Computed values

compound & symmetry & case & theory & remark & result \\
\hline
α-cristobalite SiO2(101) with 4.9 single silanols per nm², after adding 4.9 HCl per nm² & - & one impact of a neutral 25 eV Ar atom, incident along the normal, aimed at a point 0.1 Å from the highest Si atom, on a line that passes 1.42 Å from Cl 2.3 Å above the top and 0.07 Å from H 0.8 Å above the top, slab at 0 K, depths below the host's highest atom, negative above it & r2SCAN molecular dynamics & the total energy wasn't well conserved; one trajectory, not a mean & rise in potential energy 484.3 fs into the simulation 3.99 eV \\
amorphous ternary oxide containing gallium and zinc in a mole ratio of 1 to 1 & - & O atom (neighbours Ga at 1.84 Å (which has 4 O), Ga at 1.85 Å (4 O), Zn at 1.98 Å (4 O)), defect-free, quenched sample 1, 1 eV broadening, energy scale calibrated to ZnO's measured peak & r2SCAN with half a core hole & such values missed their lab check; a learned potential made the glass & O K-edge absorption onset at a cross section of 0.25 Mb 532.85 eV; O K-edge XAS centroid (528–548 eV) 539.26 eV; 1st peak energy in O K-XANES (of 3 peaks) 535.3 eV; O K-edge absorption peak energy (2nd of 3 peaks) 538.7 eV; O K-edge absorption peak energy (3rd of 3 peaks) 545.6 eV \\
one-electron, one-H⁺ reduction of [WF5(OH)] to [WF5(H2O)] in aqueous solution & - & - & r2SCAN-D4/SMD//B3LYP-D4 with no outer waters & the same calculation in ωB97M-V/SMD missed its lab check; the method's mean absolute error on like measurements is 0.26 V & E° vs SHE -0.35 V \\
decomposition of surface-bound MoOF4 to surface-bound MoOF3 and F on Mo(110) with 14.3 coadsorbed Zn atoms per nm² & - & 1.12 nm² cell & optB88-vdW//rev-vdW-DF2 & the same calculation in rev-vdW-DF2 missed its lab check on clean surfaces' barriers; DFT didn't follow the whole path & barrier height from the adsorbed reactant to the transition state 0.67 eV; E_TS relative to the gas-phase reactant -0.73 eV \\
hexagonal vanadium disilicide (VSi2) & P6222, hexagonal & N at a vacancy trap on the V sublattice, N next to 4 Si, including the vacancy's formation, N taken from NH3 with release of H2, removed V referred to the pure element & RPBE on rescaled r2SCAN geometries & not checked against measurements & solution energy E_sol excluding zero-point energy 5.21 eV; ΔE_sol (with r2SCAN ZPE correction) 4.79 eV \\
Si–N bond cleavage in Si(OH)3-NHSi(NH2)3 (silicon nitride cluster model) via acid hydrolysis with aqueous H3O⁺ & - & 3 further explicit waters, etchant at 1 mol/L, associative path & PBE0-D3(BJ)/SMD//B3LYP-D4 & this method missed its lab check; ωB97M-V's Si-N barriers are far below those from measured etch rates & Gibbs free energy of activation ΔG‡ at 25 °C for the greatest climb from the reactants or any previously reached minimum 57.9 kJ mol⁻¹; decadic logarithm of the Eyring–Polanyi rate per bond in s⁻¹ at 25 °C with etchant at 1 mol dm⁻³ 2.6 \\
Mo_Al point defect close to the interface of amorphous Al2O3 on amorphous InGa3Zn2O8 & - & 0.0 Å into the amorphous InGa3Zn2O8 from interface 1, at a site bonded to 5 O, Fermi level at the VBM of amorphous InGa3Zn2O8, against bcc Mo and fcc Al & DFT-HSE06 & one site in one model; a hybrid's energy for a metal is a doubtful reference; not checked against measurements & defect formation energy in charge state +3 -2.26 eV; defect formation energy in charge state +2 -0.98 eV; defect formation energy in charge state +1 1.48 eV \\
amorphous indium gallium zinc oxide with an atomic ratio of In:Ga:Zn = 1:4:1 & - & O atom (bonded to 1 In and 2 Ga; 2.92 Å from the defect) at an O vacancy holding one H (charge -1; as H on metal; the missing O was bonded to 1 In, 1 Ga and 1 Zn; nearest metals Ga at 1.7 Å, In at 2.0 Å, Zn at 2.2 Å, Ga at 3.2 Å and Ga at 3.7 Å) & DFT-r2SCAN & not checked against measurements; a learned potential made the glass; metals trap two of the electrons, and in HSE06 such forms are almost never as stable as charge +1; without the cell's charged background, about 0.2 eV higher per unit of positive charge; with the core hole its sign may differ & O 1s binding energy shift in the initial-state approximation, relative to the O mean in the pristine film -0.06 eV; initial-state O 1s core-level binding energy shift relative to the same atom in the defect-free structure 0.11 eV \\